Calculations on an I_Se center (next to 6 Pb) in MgPb2Se3 in P-3m1 (1 out of 12) with PBEsol (remark: doubtful) yield a substitution energy of 0.74 eV.
With PET-OMAD-S (machine-learned potential), we obtain for Zn substituting for Al (site 2 of 2) in In2AlP3 in Pm (1 in 4) a substitution energy of 1.09 eV.
With HSE06, we obtain for Ti substituting for In in InAl4P2As3 in I-4m2 (1 in 5) a substitution energy of -0.43 eV.
With r²SCAN+rVV10, we obtain for Ru substituting for Co in CoPtNi2Al2 in P4mm (1 in 4) (remark: doubtful: it includes the strain energy of another functional's geometry) a substitution energy of 0.17 eV.
Calculations on a Se_P center (site 1 of 6) in ordered In0.5Al0.5P in Pm (1 out of 12) with PBEsol yield a substitution energy of 0.38 eV.
With r²SCAN+SOC, we obtain for a Zr_Hf center in Ca3Hf2TaN6 in C2/m (1 out of 6) (remark: doubtful: it includes the strain energy of another functional's geometry) a substitution energy of 0.16 eV.
With PBEsol, we obtain for a Nb_Hf center (site 1 of 2) in Hf4Zr2C5 in R-3m (1 out of 12) a substitution energy of 0.19 eV.
With OFR2, we obtain for a C_Se center (site 1 of 3) in HfSe3 in P21/m (1 out of 24) (remark: doubtful: it includes the strain energy of another functional's geometry) a substitution energy of 3.44 eV.
With PBEsol, we obtain for an Au_Pt center in BaPt2Zn4 in P42/mnm (1 out of 8) a substitution energy of 0.51 eV.
With HSE06, we obtain for an In_Hg center in HgGa2Se3Te in P1 (1 out of 5) (remark: doubtful: it includes the strain energy of another functional's geometry) a substitution energy of 0.43 eV.
Calculations on a H_O center (3-fold site) in LaAlGeO5 in C2/c (1 out of 20) with r²SCAN-L (remark: doubtful: it includes the strain energy of another functional's geometry) yield a substitution energy of 6.09 eV.
With r2SCAN, we obtain for N substituting for O (site 6 of 8) in HfTi2GeO8 in Pmm2 (1 in 32) a substitution energy of 4.64 eV.